First-principles data

formula; symmetry; functional; result
FrCrSe2; R-3m; TASK; conduction-band effective mass 0.38 m_0
ordered In0.5Ga0.5P; P3m1, #156; DFT (LDA); formation energy per atom -0.27 eV/atom
KAu2As; Cmcm, #63; DFT (r2SCAN); "mass per unit volume 7.327 g/cc; mean distance to the closest neighbouring atom 2.685 Å; cell parameter a 4.739 Å; b 13.66 Å; c-axis lattice parameter 7.115 Å; average of the 16 shortest interatomic distances from the K site 3.821 Å"
Rh4CuAl5; P4/mmm, #123; hybrid DFT (HSE06); electronic DOS in a window of about ±0.2 eV centered on the Fermi energy 0.155 states/eV per atom